DFT results

Calculations on the (1 1 0) surface plane of copper germanium selenide [No. 36] (11.7 Å thin film) with HSE yield an ionization potential (IP) of 5.59 eV.